First-principles data

Pt2AuCu2Pd3 (C2/m) was studied in N12, where its DOS near E_F (about ±0.2 eV) equals 0.811 states/eV per atom.
Within PBEsol, Cr1 Ga1 Rh1 (P3m1) (remark: doubtful) is found to have a DOS near E_F (about ±0.2 eV) of 0.584 states/eV per atom, a spin polarisation in the vicinity of the Fermi level of 63.90 %, a Hill-averaged shear modulus G_H of 68.37 GPa, a Hill Young's modulus E_H of 182.3 GPa, a single-crystal elastic constant C11 of 286.3 GPa and a single-crystal elastic constant C12 of 148.6 GPa.